Calculated properties

Q: What does r2SCAN meta-GGA give for BaY2Ge3O10 (P21/m)?
A: The electron occupation of the 5p subshell per barium atom is 5.9, the DOS-weighted average of E − E_VBM over occupied Ba 5p states is -10.10 eV, the electron occupation of the 4d subshell per yttrium atom is 1.1, the DOS-weighted average of E − E_VBM over occupied Y 4d states is -2.38 eV, the electron occupation of the 4s subshell per germanium atom is 0.5 and the DOS-weighted average of E − E_VBM over occupied Ge 4s states is -6.64 eV.